{"formula": "CdSMoO6", "case": "two-dimensional (2D) nanosheet", "xc": "r²SCAN", "ionization potential [eV]": 9.1}
{"formula": "GeSi2", "sg": "P3m1", "xc": "PET-OMat-S (machine-learned potential)", "shear modulus (Hill average) [GPa]": 56.18, "Young's modulus (Hill average) [GPa]": 135.0, "elastic constant C11 [GPa]": 157.6, "elastic constant C12 [GPa]": 38.77, "elastic constant C13 [GPa]": 29.57, "elastic constant C33 [GPa]": 167.5}
{"formula": "Zn2PCl", "sg": "P3m1", "xc": "PBE+D3(BJ)", "formation energy [eV/atom]": -0.4}
{"formula": "niobium diantimonide", "sg": "C2/m", "case": "-3.6% biaxial strain in the (010) plane", "xc": "r²SCAN", "longest distance from Sb to its first shell of neighbours [Å]": 3.015, "strain normal to the (010) plane [%]": 3.116}
{"formula": "rosiaite-type strontium metaantimonate", "case": "+3% biaxial strain in the (0001) plane, other dimensions held", "xc": "GGA-PBE", "remark": "without LO-TO splitting", "highest zone-center phonon [cm-1]": 599}
{"formula": "Al2SeS", "case": "sheet, +1% biaxial strain in its plane", "xc": "GGA-PBEsol", "electron effective mass [m_e]": 0.49}
{"formula": "Zn2SeTe", "sg": "R3m", "case": "-2.4% biaxial strain in the (0001) plane", "xc": "GGA-PBEsol", "volume [Å³/atom]": 24}
{"formula": "WMoS2Te2", "sg": "P-6m2", "case": "-4.5% uniaxial strain along [1-100], other dimensions held", "xc": "rVV10", "lowest optical phonon at the zone centre (negative if imaginary) [cm⁻¹]": 24.99}
{"formula": "InBAs2", "sg": "R3m", "xc": "AM05", "calculated band gap [eV]": 0.0}
{"formula": "Sc2Al3B3N8", "sg": "Pm", "xc": "LDA", "electron effective mass [m_e]": 1.17}
{"formula": "CrFeBr6", "case": "sheet, -1.6% biaxial strain in its plane", "xc": "PET-OMat-S (machine-learned potential)", "remark": "not the ground state", "energy relative to the unstrained cell [meV/atom]": 2.974, "mean in-plane stress, positive in tension [N/m]": -0.727}
{"formula": "Cu3Au-type NaPb3", "xc": "MACE-MPA-0 (machine-learned potential)", "longitudinal speed of sound in a polycrystal [km/s]": 2.352, "transverse speed of sound in a polycrystal [km/s]": 1.163, "elastic Debye temperature [K]": 125.3}
{"formula": "YScGaN3", "sg": "Imm2", "xc": "LDA", "electron effective mass [m_e]": 0.34}
{"formula": "Ge5Si", "sg": "P3m1", "case": "at 0.5 GPa", "xc": "PBE0", "calculated band gap [eV]": 1.7}
{"formula": "In4SbAs3", "sg": "P3m1", "case": "+1.6% biaxial strain in the (0001) plane, other dimensions held", "xc": "GGA-PBE", "energy relative to the unstrained cell [meV/atom]": 5.144, "mean in-plane stress, positive in tension [GPa]": 1.568}
{"formula": "sodium germanide", "sg": "Fd-3m", "xc": "GGA-PBE", "density [g/cm³]": 3.593, "mean distance to the nearest neighbour [Å]": 3.062, "lattice constant a [Å]": 7.071, "mean distance from the Ge site to its 8 nearest neighbours [Å]": 3.062, "experiment": "NaGe (monoclinic, P21/c): density 3.14 g/cm³ (X-ray density)"}